First-principles data

ThSiO4 (I41/amd) by MPB, on r2SCAN with the gap of HSE06 → shortest wavelength with anomalous dispersion in a waveguide 537 nm
Bi2SiTeO8 (P-1) by MPB, on r2SCAN+rVV10 with the gap of HSE06 → shortest wavelength with anomalous dispersion in a waveguide 597 nm
ZnS (zinc sulphide) (Pnma) by r2SCAN+D4 with the gap of HSE06 → shortest wavelength with anomalous dispersion in a waveguide 670 nm
BiSiBO5 (P31) by MPB, on r2SCAN with the gap of HSE06 → shortest wavelength with anomalous dispersion in a waveguide 634 nm
Ga2SnGeO7 (P-1) by MPB, on r2SCAN with the gap of HSE06 → shortest wavelength with anomalous dispersion in a waveguide 571 nm
MgZnTi2O6 (R3) by MPB, on r2SCAN with the gap of HSE06 → shortest wavelength with anomalous dispersion in a waveguide 619 nm
LiB6C (Amm2) by MPB, on r2SCAN with the gap of HSE06 → shortest wavelength with anomalous dispersion in a waveguide 721 nm
Zr3O3N2 (Cmcm) by MPB, on r2SCAN with the gap of HSE06 → shortest wavelength with anomalous dispersion in a waveguide 652 nm
SnGe2O6 (P-31m) by MPB, on r2SCAN with the gap of HSE06 → shortest wavelength with anomalous dispersion in a waveguide 595 nm
Sr3Ca2LuAlSn5O18 (P21/m) by MPB, on r2SCAN with the gap of HSE06 → shortest wavelength with anomalous dispersion in a waveguide 585 nm
Ca3Lu2Ta2Mo3O20 (C2/c), gap: G0W0 by MPB, on r2SCAN with the gap of G₀W₀@r2SCAN → shortest wavelength with anomalous dispersion in a waveguide 546 nm
CdZnS2 (I-42d) by MPB, on r2SCAN with the gap of HSE06 → shortest wavelength with anomalous dispersion in a waveguide 753 nm
LaYAl2O6 (Pmn21), gap: G0W0 by MPB, on r2SCAN with the gap of G₀W₀@r2SCAN → shortest wavelength with anomalous dispersion in a waveguide 480 nm
Mg2AlTaO6 (R3) by MPB, on r2SCAN with the gap of HSE06 → shortest wavelength with anomalous dispersion in a waveguide 589 nm
3R-tungsten disulphide, gap: HSE06 by MPB, on r2SCAN with the gap of HSE06 (remark: the shortest wavelength that was tried) → shortest wavelength with anomalous dispersion in a waveguide 887 nm
CdBe2Te3 (P42/mnm) by MPB, on r2SCAN+rVV10 with the gap of HSE06 → shortest wavelength with anomalous dispersion in a waveguide 732 nm
beta-barium tetraborate by MPB, on r2SCAN with the gap of HSE06 → shortest wavelength with anomalous dispersion in a waveguide 470 nm
hexagonal delafossite copper scandium oxide by MPB, on r2SCAN with the gap of HSE06 → shortest wavelength with anomalous dispersion in a waveguide 773 nm
BeS (beryllium sulphide) (P42/mnm) by MPB, on r2SCAN+rVV10 with the gap of HSE06 → shortest wavelength with anomalous dispersion in a waveguide 561 nm
Be2Ga4Sn2SiO14 (P31) by MPB, on r2SCAN with the gap of HSE06 → shortest wavelength with anomalous dispersion in a waveguide 562 nm
Ca2BN2Cl (R-3m) by MPB, on r2SCAN with the gap of HSE06 → shortest wavelength with anomalous dispersion in a waveguide 716 nm
BaCdS2 (R-3m) by MPB, on r2SCAN with the gap of HSE06 → shortest wavelength with anomalous dispersion in a waveguide 703 nm
AlSiSe (R-3m), gap: G0W0 by MPB, on r2SCAN+D4 with the gap of G₀W₀@r2SCAN → shortest wavelength with anomalous dispersion in a waveguide 679 nm
2H-silicon carbide by MPB, on r2SCAN+rVV10 with the gap of HSE06 → shortest wavelength with anomalous dispersion in a waveguide 479 nm